Calculated properties

one Au atom on a substrate-free 1T-HfSe$_2$ single layer with an isolated Se vacancy in the upper atomic plane of Se, at the first-order saddle point of the penetration path; r²SCAN+rVV10 (remark: the spin state depends on the k-mesh); Hirshfeld magnetic moment of Au: 0.00 Bohr magnetons; total magnetization: 1 Bohr magnetons